First-principles data

Q: What does r2SCAN+SOC give for ZrPd2Cu intermetallic (space group Pmmn, #59)?
A: The electronic density of states near the Fermi level (within about 0.4 eV) is 0.408 states/eV per atom.

Q: What does HSE06 give for a neutral Cu vacancy in ScHfCu (space group I4mm) (27-atom cell)?
A: The electronic density of states near the Fermi level (within about 0.4 eV) is 0.875 states/eV per atom.

Task: estimate the PBEsol result for P substituting for S in ZrS (space group P4/nmm) (1 in 16).
Answer: electronic density of states near the Fermi level (within about 0.4 eV) 0.587 states/eV per atom

Task: estimate the HSE06 result for neutral v_Bi (12-fold site) in barium bismuth oxide Ba7Bi3O2 (space group I4/mmm, #139) (24-atom simulation cell).
Answer: electronic density of states near the Fermi level (within about 0.4 eV) 0.628 states/eV per atom